First-principles data

Q: What does ωB97M-V//r2SCAN+rVV10 give for atomic Cl adsorbed on bare monoclinic HfO2(001) (coverage 0.95 per nm²) (remark: not checked against measurements; the surface is metastable, as it has a lower form; a bond of the surface opens)?
A: The energy of adsorption, negative when adsorption is favorable is -2.02 eV and the adsorption energy E_ads, with ½ E(Cl2) as the adsorbate reference is -0.77 eV.

Task: estimate the r2SCAN+rVV10 result for the band of the antisymmetric C-H stretch of CH3 bonded to N (mixed with the C-H stretch of CH3 bonded to N; the lower in wavenumber of 2 such; 5 modes per cell) at the reacting site after the step N-H* + Hf(NMe2)4 → N-Hf(NMe2)3* + HNMe2 on NH2/H-terminated AlN(10-10) (one NH2 on each surface Al, one H on each surface N) (0.9 nm² cell) (remark: not checked against measurements; noisy force constants; the product may have lower forms).
Answer: IR intensity per cell with the field normal to the surface 62 km/mol

Task: estimate the PBE0-D3(BJ) result for the gas-phase reaction MoI → Mo + I.
Answer: Mo-L bond length in the reactant (L = leaving ligand, bound through I) 2.633 angstrom, total WMBO to the leaving ligand 0.96, inverse compliance constant of the breaking bond 148 N/m, net Bader charge on the leaving group in the reactant -0.52 e and electronic dissociation energy to frozen fragments 279 kJ mol⁻¹

Q: What does DFT-r2SCAN give for InGaZnO4 (R3m) with Al on 6.25% of the In sites (7.7×10²⁰ cm⁻³) (crystal with Ga and Zn in separate layers, periodic array of neutral dopants, at the undoped r2SCAN lattice) (remark: not checked against measurements)?
A: The average relative change in lattice parameter for an unconstrained cell is -0.287 %, the strain along the c axis if the cell were allowed to relax is -0.073 %, the eigenstrain perpendicular to the c axis is -0.393 %, the solute lattice expansion coefficient (linear strain per solute number density) is -3.74 Å³ and the theoretical strain-induced band-gap shift (dopant lattice strain only) is 0.028 eV.

Q: What does one-shot HSE06 on r2SCAN+rVV10 orbitals and geometries give for a (100) slab in vacuum with 6 cation layers cleaved from bulk θ-Al2O3 (space group C2/m) (indexed on a 11.8 × 2.9 × 5.6 Å cell, 2×1 cell, with 5 H2O taken up on each face per 33 Å² cell) (remark: not checked against measurements; some molecules are loosely bound and turn easily; sensitive to the arrangement of H; the k-mesh can miss a band edge)?
A: The ionization potential (IP) at the face with the higher vacuum level is 5.66 eV, the E_vac − E_VBM at the surface with the lower E_vac is 5.63 eV, the electron affinity E_ea of the termination with the higher vacuum energy is 0.73 eV, the electron affinity (E_vac − E_C), lower-E_vac surface is 0.70 eV and the theoretical electronic band gap (counting any surface states) is 4.9 eV.

Task: estimate the scalar-relativistic CCSD(T) result for the Cu–In pair (neutral atoms, isolated) (lowest electronic state found, head-on collision, by centre-of-mass energy) (remark: not checked against measurements).
Answer: distance of closest approach at 1 eV 1.877 angstrom, distance of closest approach at 3 eV 1.774 angstrom, distance of closest approach at 10 eV 1.585 angstrom, distance of closest approach at 30 eV 1.361 angstrom and distance of closest approach at 300 eV 0.862 angstrom

Task: estimate the r2SCAN on r2SCAN+rVV10 geometries result for a surface Ti atom (bonded to 5 N, and to O of the adsorbate; 0.1 Å below the adsorbate-free surface's top heavy atom) beside intact adsorbed EtCOOH on bare TiN(100) (coverage 0.86 per nm²) (remark: at best metastable, as a reacted form is lower).
Answer: ground-state Bader charge of Ti 1.89 e and QTAIM charge of Ti in the presence of the core hole, including the hole's charge 1.51 e

Task: estimate the ωB97X-D3(BJ) result for gaseous Co(CO)2(NO)(CNMe) (name: dicarbonyl(methyl isocyanide)(nitrosyl)cobalt).
Answer: center-to-ligand d_min(Co–C) 1.839 angstrom, longest Co(center)–C(ligand) distance 1.913 angstrom, r(Co-N) (center to ligand) 1.689 angstrom, smallest C–Co–C valence angle 101 deg, max. bond angle C-Co-C 102 deg and smallest ∠(C–Co–N) 115 deg